Crystal; Symmetry; experiment; Method; Remark; Result
InP; P4₂/mnm, #136; InP (F-43m): band gap 1.35 eV (300 K); DFT-HSE06; -; calculated lowest direct band-gap energy E_dir 1.527 eV
Mg6Pd2Cu; P-3m1; -; PET-MAD-S 1.6 (machine-learned potential); without LO-TO splitting; highest optical phonon frequency at Γ 319 cm^-1